Simulation summary

Crystal	System	Method	Absolute RPA energy difference from the rock-salt form [meV per atom]
ZB InAs	-	derived from the RPA on a second structure type (on r²SCAN's orbitals)	208
gamma-AgI	type: rock salt	derived from the RPA on a second structure type (on r²SCAN's orbitals)	21